Computed values

The reaction H(surface) + HCl(g) → Cl(surface) + H2(g) on partially Cl-substituted Si(100)-(2×1):H (one H per dimer atom, 1.7 H nm⁻² exchanged for Cl) (in-plane supercell area: 1.18 nm2) was studied in HSE06//r2SCAN+rVV10 (remark: r2SCAN+rVV10 missed its lab check on metals), where its mean reaction energy between zero coverage and this coverage equals -0.65 eV and its mean ΔE_rxn from 0.8 nm⁻² up to this coverage equals -0.65 eV.
The reaction N(surface) + 3 HF(g) → 3 F(surface) + NH3(g) on AlN(10-10), with one F on each top Al and one H on each top N, after replacing 1.1 N per nm² by 3 F each (in-plane supercell area: 0.93 nm2) was studied in HSE06//r2SCAN+rVV10 (remark: not checked against measurements; a rebuilt layer, which a real surface needn't reach), where its mean reaction energy between zero coverage and this coverage equals -2.01 eV.
Within rev-vdW-DF2//r2SCAN+rVV10, the reaction 1/2 H2(g) → H(surface) on H adsorbed on clean W(110), coverage 10.6 nm⁻² (in-plane supercell area: 0.85 nm2) (remark: r2SCAN+rVV10 missed its lab check) is found to have a mean reaction energy between zero coverage and this coverage of -0.73 eV and a mean ΔE_rxn from 7.1 nm⁻² up to this coverage of -0.73 eV.
The reaction OH(surface) + HBr(g) → Br(surface) + H2O(g) on hydroxylated monoclinic HfO₂(001) surface bearing 7.6 bridging OH/nm², after 3.8 OH/nm² were substituted by Br (in-plane supercell area: 1.05 nm2) was studied in rev-vdW-DF2//r2SCAN+rVV10 (remark: not checked against measurements), where its mean reaction energy between zero coverage and this coverage equals -0.01 eV and its mean ΔE_rxn from 1.9 nm⁻² up to this coverage equals -0.01 eV.